{"formula": "amorphous InGaZnO4 (cooled at 270 K/ps)", "case": "O atom (bonded to 1 In, 1 Ga and 1 Zn; 2.70 Å from the defect) at interstitial H (charge -1; as a hydroxyl; nearest metals Ga at 2.4 Å, In at 2.5 Å, Zn at 2.5 Å, In at 2.8 Å and In at 2.8 Å)", "xc": "r2SCAN meta-GGA", "remark": "not checked against measurements; a learned potential made the glass; metals trap two of the electrons, and in HSE06 such forms are almost never as stable as charge +1; includes a lasting rearrangement of the glass; without the cell's charged background, about 0.2 eV higher per unit of positive charge; with the core hole its sign may differ", "O 1s binding energy shift in the initial-state approximation, relative to the O mean in the pristine film [eV]": -0.15, "O 1s binding energy shift without final-state effects, relative to the same atom in the absence of the defect [eV]": -0.12}